DFT results

[r2SCAN on HSE06 geometries] HfO2 (space group Pca21), N on O's site next to Sr on Hf's site, charge 0, spin 1/2, on the O site with 3 Hf at a mean 2.10 Å, about C1 symmetry, nucleus: Hf with 7 O at 1.99 to 2.66 Å and 1 N at 2.17 Å, 2.17 Å from the atom with the most spin (remark: the electron may be partly the host's own; the isotropic part lacks core polarization): isotropic ¹⁷⁷Hf hyperfine coupling a = -17.8 MHz, axial ¹⁷⁷Hf hyperfine coupling b (A∥ = a + 2b) = 0.93 MHz